Simulation summary

CaIrO3-type magnesium metagermanate, Y(Mg) defect, substituted fraction x = 1/6 by r2SCAN meta-GGA -> a-axis lattice constant 2.890 Å, unit-cell parameter b 9.479 Å, cell length c 7.021 Å, average distance from the dopant site to its 8 nearest neighbors 2.324 Å, per-atom volume change ΔV/V_0 5.756 %
MoWS2Se2, Sb(Se) defect (next to 2 Mo and 1 W) in a sheet, substituted fraction x = 1/12 by r2SCAN meta-GGA -> a-axis lattice constant 3.250 Å, unit-cell parameter b 5.632 Å, out-of-plane distance between the outermost atoms 3.576 Å, per-atom area change ΔA/A_0 0.091 %
Sn2SrBa3Te6 (P1) by HSE06 hybrid DFT -> a-axis lattice constant 6.886 Å, average distance from Ba to its 6 nearest neighbors 3.474 Å, average distance from Sr to its 6 nearest neighbors 3.387 Å
USeO5 (P21/m), N(O) defect (site 1 of 3), substituted fraction x = 1/20 by rVV10 -> a-axis lattice constant 4.277 Å, unit-cell parameter b 9.486 Å, cell length c 5.327 Å, average distance from the impurity site to its closest neighbour 1.832 Å, per-atom volume change ΔV/V_0 0.125 %
Sn5Ge7 (P3), P substituting for Ge (next to 1 Ge and 3 Sn), 1 in 21 by r2SCAN meta-GGA -> a-axis lattice constant 7.381 Å, cell length c 7.039 Å, average distance from the dopant site to its 4 nearest neighbors 2.552 Å, per-atom volume change ΔV/V_0 -0.287 %
InHfSc2 (P4/mmm), Cd(Sc) defect, substituted fraction x = 1/16 by DFT (PBEsol) -> a-axis lattice constant 3.242 Å, cell length c 8.346 Å, average distance from the dopant site to its 12 nearest neighbors 3.151 Å, per-atom volume change ΔV/V_0 -0.222 %
1T-HfTe2 (P-3m1), La substituting for Hf, 1 in 9 by r2SCAN+D3(BJ) -> a-axis lattice constant 4.043 Å, cell length c 6.709 Å, average distance from the dopant site to its 6 nearest neighbors 3.113 Å, per-atom volume change ΔV/V_0 3.297 %
Al7Ag2La2Sr (C2/m), Pb(Ag) defect, substituted fraction x = 1/6 by r2SCAN meta-GGA -> a-axis lattice constant 9.981 Å, unit-cell parameter b 5.760 Å, cell length c 9.669 Å, average distance from the dopant site to its 6 nearest neighbors 2.918 Å, per-atom volume change ΔV/V_0 1.812 %